wurtzite GaN in P63mc, interstitial W, charge +1, spin 1/2, about Cs symmetry, nucleus: Ga with 2 N at 1.87 to 1.89 Å and 1 W at 2.34 Å, 2.34 Å from the atom with the most spin, mean of 2 alike by DD-PBE0 on HSE06 geometries (remark: the isotropic part lacks core polarization) -> Fermi contact term for ⁶⁹Ga 98.5 MHz, b(⁶⁹Ga) (axial hf term, A∥ = a + 2b) 14.9 MHz